Calculated properties

According to rev-vdW-DF2, COOH adsorbed on Ru(0001) precovered with 2.9 tmm per nm² (1.02 nm² cell, tmm: trimethylenemethane) has a net Bader charge on the adsorbate of -0.55 e, a work function change on adsorption of -0.11 eV and a highest harmonic wavenumber of the adsorbate of 3474 cm-1.
At the rev-vdW-DF2 level, Al(CH3CH(CH2)CH3)3 adsorbed on Al-terminated RuAl(100) precovered with 1.9 Me-amd per nm² (1.61 nm² cell, Me-amd: N,N'-dimethylacetamidinate) shows a net Bader charge on the adsorbate of -0.50 e, a work function change on adsorption of 0.28 eV and a highest harmonic wavenumber of the adsorbate of 3032 cm-1.
At the r²SCAN+rVV10 level, CF$_{4}$ adsorbed on hydroxylated m-HfO$_{2}$(001), 7.6 bridging OH nm⁻² (coverage 0.95 per nm², intact) shows a net Bader charge on the adsorbate of -0.02 e and a vacuum level shift on adsorption of -0.11 eV.
At the rev-vdW-DF2 level, BH$_{3}$(ads) on I-precovered Mo(321) with an I areal density of 6.3 × 10^14 cm⁻² (1.11 nm² cell) shows a net Bader charge on the adsorbate of -0.79 e, a work function change on adsorption of 0.11 eV and a highest harmonic wavenumber of the adsorbate of 1991 cm-1.